Compound, Symmetry, Case, Theory, Remark, Distance between the Hf-S neighbours that the load stretches most (at 8.7% shear strain) [Å], Distance between the Hf-S neighbours that the load stretches most (at 10.5% shear strain) [Å], Distance between the Hf-S neighbours that the load stretches most (at 14% shear strain) [Å]
HfS₂ (hafnium disulfide), P3̄m1, "1T, (0001)[11̄00] shear, other stresses relaxed", r2SCAN+rVV10, "the indices depend on the axes' setting, which may be turned 180° about c from the usual one", 2.541, 2.540, 2.540